Within r2SCANh, rocksalt CaO is found to have a net moment of 0.00 μB per atom.